With PET-OMat-S (machine-learned potential), we obtain for TiCu3Ag5 (Imm2) a polycrystalline transverse sound velocity of 1.646 km s⁻¹ and an elastic-constant Debye temperature T_D of 221.0 K.
With r2SCAN meta-GGA, we obtain for Si_Ga (site 1 of 3) in Ga5In2Sb7 (I-4m2) (sublattice concentration 1/10) (remark: doubtful) a ΔE_sub of 1.4 eV.
With DFT-LDA, we obtain for PdPt3Se8 (R-3) (remark: doubtful: differences from other cells or methods may come from unequal k-meshes, smearings or other settings) an elastic stiffness c44 of 39.00 GPa.
Calculations on the ordered Rb0.4Na0.6Br(010) surface (C2/m) (8.9 Å thick film) with DFT-LDA yield an ionization potential of 5.4 eV.
Calculations on a 2D form of MoReSe6Ta (Cm) (2-layer slab) with PET-OMAD-S+D3(BJ) (machine-learned potential) yield a cleaving energy of 0.9 J/m².
Calculations on As_Nb in Ba3Nb2O9Sr (P-3m1) (sublattice concentration 1/4) with HISS yield a calculated maximum gap around the Fermi energy of 5.335 eV and a calculated occupied-unoccupied gap of 5.335 eV.
With DFT (PBEsol), we obtain for In6O (R-3m) (remark: doubtful) a density of states N(E) averaged over approximately E_F ± 0.4 eV of 0.366 states/eV per atom.
With HSE06 hybrid DFT, we obtain for neutral V_Al (next to 2 Al, 8 Cu and 1 Ni) in Al4Cu5Ni (Cm) (calculated in a cell of 30 atoms) a density of states N(E) averaged over approximately E_F ± 0.4 eV of 0.265 states/eV per atom.
With r2SCAN meta-GGA, we obtain for Ta_Zr in CaCu2Zr (P4/mmm) (sublattice concentration 1/8) a unit-cell parameter a of 3.359 Å, a c of 6.876 Å, an average of the 8 shortest interatomic distances from the doping site of 2.627 Å and a ΔV_atom/V_atom of -1.151 %.
With PET-OMat-S (machine-learned potential), we obtain for Li substituting for Cu in Sr2CuSi2O7 (P-421m) (1 in 4) a ΔE_sub of -2.5 eV.
Calculations on neutral V_Ni (next to 2 In, 6 Ni and 3 Sb) in BiIn2Ni6Sb (P-6m2) (calculated in a cell of 30 atoms) with DFT (PBEsol) yield a density of states N(E) averaged over approximately E_F ± 0.4 eV of 0.616 states/eV per atom.
With DFT (PBEsol), we obtain for the Cs3H6Ir(110) surface (Fm-3m) (9.5 Å thick film) an electron affinity (EA) of 1.7 eV.
With DFT (PBEsol), we obtain for TaNb3Pt5 (Imm2) a V/N of 16 Å^3/atom.
With TM, we obtain for Ta_Cd in stannite-type CdCu2SnTe4 (sublattice concentration 1/4) (remark: doubtful: it includes the strain energy of another functional's geometry) a ΔE_sub of 2.0 eV.
With PBEsol+D3(BJ), we obtain for Cd3Hg2S4Se2Zn (P1) (remark: doubtful: it includes the strain energy of another functional's geometry) a formation energy per atom of -0.5 eV per atom.
Calculations on the AgCuHgS4Si(100) surface (I-4) (5.5 Å thick film) with DFT-LDA yield a calculated direct band gap of 1.279 eV.
Calculations on neutral V_N in NNi3 (P6_322) (supercell of 24 atoms, under nitrogen-rich conditions) with PET-OMat-S (machine-learned potential) yield a defect formation energy of 0.3 eV.
Calculations on Hf_Cd in As2Cd (I4_122) (sublattice concentration 1/8) with MVS yield a total magnetic moment per cell of 0.034 Bohr magnetons and a maximum spin magnetic moment on a single atom of 0.003 Bohr magnetons.
With PBEsol+DMFT, we obtain for Fe_Zn in lithium niobate-type GeO3Zn (sublattice concentration 1/8) a largest lasting magnetic moment of any d shell in the paramagnetic regime of 3.853 Bohr magnetons and a highest instantaneous on-site magnetic moment of the d electrons of 3.873 Bohr magnetons.
Calculations on the Ca2SnTe3(11-20) surface (P-3m1) (8.9 Å thick film) with r2SCAN meta-GGA yield a surface energy γ of 0.5 J/m².
With r²SCAN+SOC, we obtain for the AgAl3Ga4(010) surface (C2/m) (5.8 Å thick film) a density of states N(E) averaged over approximately E_F ± 0.2 eV of 0.357 states/eV per atom.
With HSE06 hybrid DFT, we obtain for the (110) surface of Sr2Ni3 (Cmce) (4.5 Å film) a calculated E_gap of 0.0 eV.
With r2SCAN meta-GGA, we obtain for YTa2Ge2 (I4/mmm) a unit-cell parameter a of 4.026 Å, a c of 11.96 Å, a crystallographic density D_x of 10.21 g cm⁻³, a mean nearest-neighbour distance of 2.676 Å and a mean interatomic distance between tantalum and its 8 nearest neighbouring atoms of 2.760 Å.
With r2SCAN meta-GGA, we obtain for W substituting for Ge in Hf2Ge (I4/mcm) (1 in 8) a unit-cell parameter a of 6.585 Å, a c of 5.365 Å, an average of the 10 shortest interatomic distances from the doping site of 2.797 Å and a ΔV_atom/V_atom of 1.016 %.